DFT results

Au6 In1 Mg1 (space group P$\bar{6}$m2), neutral interstitial In, 24-atom host supercell by r2SCAN meta-GGA => electronic density of states near the Fermi level (within about 0.4 eV) 0.243 states/eV per atom